Compound & Functional & Remark & Thermodynamic threshold energy at 0 K [eV] \\
\hline
gas-phase dissociative ionization e⁻ + ZrCl3(OPh) → ZrCl2(OPh) + Cl⁺ + 2 e⁻ & ωB97M-V//ωB97X-D3(BJ) & not checked against measurements & 17.94 \\